Formula  Symmetry  Case  Functional  Remark  Result
SrIn3 intermetallic  P6_3/mmc  interstitial indium (In_{i}) diffusion, path: the easiest  r2SCAN on a learned potential's paths  -  diffusion energy barrier 0.08 eV
(101)-oriented Sr3SiO5 surface  P4/ncc  top layer half a layer of O, then O  r2SCAN  -  perpendicular relaxation of the outermost oxygen atoms away from the slab's central plane -0.57 Å
tetragonal rutile SnO2  -  bromine atom occupying an oxygen lattice site, in the growth that favours it most  r2SCAN with HSE06 band edges  further charges may be stable  defect formation enthalpy with the Fermi energy at midgap 2.78 eV
W0.5Au0.5  Im-3m  disordered solid solution  r2SCAN  The cell didn't keep the structure that is given, since its atoms lie 0.37 Å (rms) from their sites and it was strained by 9%, so its values are those of a distorted form  formation enthalpy 0.44 eV per atom
As2Se3  C2/m  arsenic self-interstitial  r2SCAN+rVV10 with HSE06 band edges  further charges may be stable  charge-state transition level (3+/1+) referenced to the VBM 0.81 eV; charge-state transition level (3+/1+) under the CBM 0.24 eV
Ge4TeSe3  R3m  -  r2SCAN+rVV10  -  closest Ge–Se contact distance 2.61 Å; closest Ge–Te contact distance 2.81 Å
CuSnIrS4  Imma  (100) surface, ending in Sn over S, from the bulk band edges  r2SCAN  -  ionization potential 4.70 eV
BaAlNbO5  C2/c  La on Ba's site  r2SCAN with HSE06 band edges  further charges may be stable; Its formation energy is below zero at every Fermi level, so either the crystal takes up this defect in bulk, or a competing phase that would limit it isn't listed  ZPL energy for hole capture by the 0 charge state 3.86 eV; Franck-Condon shift d_FC for capture of a hole by a center of charge 0 0.73 eV; mean phonon energy ħω for hole capture at q = 0 90 meV; lower bound on the electron–phonon coupling strength (Huang–Rhys S) for hole capture at defect charge 0 8.1; classical NMP hole-capture barrier (initial charge state 0) 3.38 eV; photoluminescence peak energy for radiative recombination of a valence-band hole with the defect in charge state 0 3.14 eV
Ca3Ni4In4 intermetallic  I-43m  (211) facet, top layer In, then 2 In  r2SCAN  -  WF 3.69 eV
Ni3Ge0.5Ga0.5  Pm-3m  disordered solid solution  r2SCAN  -  atomic volume 11.1 Å³ per atom
(Fe0.875Ga0.125)2O3  R-3c  disordered solid solution  r2SCAN+U  -  mean abs. μ_spin in Fe spheres 3.89 μB
Mg3Se2S  Cc  F on S's site, in the growth that favours it most  r2SCAN+rVV10 with HSE06 band edges  -  formation energy at the VBM for charge state +1 -1.13 eV; formation energy at the VBM for charge state 0 1.93 eV; formation energy at the VBM for charge state -1 5.44 eV
(011)-oriented ZrSe2O6 surface  P2_1/c  top layer O, then Se and O  r2SCAN  -  perpendicular relaxation of the outermost oxygen atoms away from the slab's central plane -0.25 Å
ZnTe (zinc telluride)  -  interstitial magnesium (Mg_{i}) diffusion, 2+ charge state  r2SCAN  -  3D migration energy barrier E_m 0.61 eV
Sn2Zn2AsP3  C2  vacant phosphorus site, site 4c at 0.25 0.26 0.77  r2SCAN with HSE06 band edges  further charges may be stable  charge-state transition level (0/1-) referenced to the VBM 0.91 eV; charge-state transition level (0/1-) under the CBM 0.48 eV
tetradymite-type Sb2Te2Se  -  -  r2SCAN+rVV10 with HSE06 band edges  -  p-type limit of E_F − E_V -0.46 eV; n-type pinning energy below the conduction band minimum 0.05 eV